Computed values

With r2SCAN meta-GGA, we obtain for rhombohedral LaNiCuAl [R3m] a modulus of rigidity of 33.6 GPa, a Young's modulus E of 88.8 GPa, a Poisson's ratio σ of 0.32, a crystal density of 6.23 g/cm^3, a bulk modulus (K) of 81.4 GPa and a universal anisotropy index (5G_V/G_R + K_V/K_R − 6) of 1.1.
With r2SCAN meta-GGA, we obtain for trigonal Zr2Ni3CuIn2 [P3m1] a modulus of rigidity of 57.5 GPa, a Young's modulus E of 152 GPa, a Poisson's ratio σ of 0.32, a crystal density of 8.40 g/cm^3, a bulk modulus (K) of 143 GPa and a universal anisotropy index (5G_V/G_R + K_V/K_R − 6) of 0.09.
Calculations on trigonal Y2Se [P-3m1] with r²SCAN+rVV10 yield a modulus of rigidity of 38.5 GPa, a Young's modulus E of 95.9 GPa, a Poisson's ratio σ of 0.24, a crystal density of 5.13 g/cm^3, a bulk modulus (K) of 62.2 GPa and a universal anisotropy index (5G_V/G_R + K_V/K_R − 6) of 0.98.
Calculations on tetragonal LaTaIr2Al [I-4m2] with r2SCAN meta-GGA yield a modulus of rigidity of 19.4 GPa, a Young's modulus E of 55.9 GPa, a Poisson's ratio σ of 0.44, a crystal density of 12.2 g/cm^3, a bulk modulus (K) of 156 GPa and a universal anisotropy index (5G_V/G_R + K_V/K_R − 6) of 0.75.
With r2SCAN meta-GGA, we obtain for ternary skutterudite Ge3Ir2S3 [R-3] a modulus of rigidity of 87.3 GPa, a Young's modulus E of 215 GPa, a Poisson's ratio σ of 0.23, a crystal density of 8.01 g/cm^3, a bulk modulus (K) of 134 GPa and a universal anisotropy index (5G_V/G_R + K_V/K_R − 6) of 0.03. When IrGe1.5S1.5 (alloy, skutterudite-type) is measured, the density is 8.12 g/cm³ (298 K, X-ray diffraction).
With r2SCAN meta-GGA, we obtain for hexagonal Y2Pd3Al [P63/mmc] a modulus of rigidity of 45.1 GPa, a Young's modulus E of 120 GPa, a Poisson's ratio σ of 0.33, a crystal density of 7.76 g/cm^3, a bulk modulus (K) of 116 GPa and a universal anisotropy index (5G_V/G_R + K_V/K_R − 6) of 1.4.
Calculations on cubic PdInGe [F-43m] with r2SCAN meta-GGA yield a modulus of rigidity of 21.8 GPa, a Young's modulus E of 61.0 GPa, a Poisson's ratio σ of 0.40, a crystal density of 8.16 g/cm^3, a bulk modulus (K) of 99.4 GPa and a universal anisotropy index (5G_V/G_R + K_V/K_R − 6) of 0.04.
Calculations on tetragonal La2Zn3AlGe4 [P-4m2] with r2SCAN meta-GGA yield a modulus of rigidity of 28.0 GPa, a Young's modulus E of 74.6 GPa, a Poisson's ratio σ of 0.33, a crystal density of 6.49 g/cm^3, a bulk modulus (K) of 75.0 GPa and a universal anisotropy index (5G_V/G_R + K_V/K_R − 6) of 1.1.